Task: estimate the HSE result for SrCu2O2 (I41/amd).
Answer: calculated minimum vertical gap between the valence and conduction bands 3.19 eV and calculated Eg (with SOC) 3.14 eV
When SrCu2O2 (I41/amd) is measured, the band gap is 3.3 eV (298 K) and the band gap is 3.3 eV (tetragonal, direct).

Task: estimate the r²SCAN+rVV10 result for ordered Cs0.25Rb0.75CdCl3 (P-62c) (no spin).
Answer: calculated minimum vertical gap between the valence and conduction bands 3.25 eV

Q: What does HSE give for Sr4SnTeSe (I212121)?
A: The calculated minimum vertical gap between the valence and conduction bands is 1.11 eV and the calculated Eg (with SOC) is 1.03 eV.

Task: estimate the HSE result for K2PdSnS4 (I4/mcm).
Answer: calculated minimum vertical gap between the valence and conduction bands 2.60 eV and calculated Eg (with SOC) 2.47 eV

Task: estimate the HSE result for Al2Li2SiAs4 (Pnma).
Answer: calculated minimum vertical gap between the valence and conduction bands 1.98 eV

Q: What does HSE give for ZnLiAsS4 (I-4)?
A: The calculated minimum vertical gap between the valence and conduction bands is 3.41 eV and the calculated Eg (with SOC) is 3.12 eV.

Q: What does HSE give for PdRb2GeO4 (P2_1)?
A: The calculated minimum vertical gap between the valence and conduction bands is 3.82 eV and the calculated Eg (with SOC) is 3.72 eV.

Q: What does HSE give for wurtzite MgTe?
A: The calculated minimum vertical gap between the valence and conduction bands is 3.36 eV.
Experimentally, it has a band gap of 3.49 eV (β, wurtzite, direct).